Compound & Symmetry & Case & Method & Remark & Result \\
\hline
NaLiTa2O6 & R3 & -1.5% uniaxial strain along [11-20] & HSE06@PBE & - & calculated Eg^dir 5.204 eV \\
In2GaAlO6 & Cm, no. 8 & -3% uniaxial deformation along [010], cell otherwise fixed & PBEsol & - & calculated energy gap 1.50 eV \\
CuBr & P63/mmc, no. 194 & - & WC & doubtful: it includes the strain energy of another functional's geometry & relative energy vs. the Pa-3 polymorph 15.90 meV atom⁻¹ \\
Mg2Zn2STe3 & Pm, no. 6 & - & PET-OMAD-S (machine-learned potential) & without LO-TO splitting & highest phonon wavenumber at q = 0 (without LO–TO splitting) 313 cm^-1 \\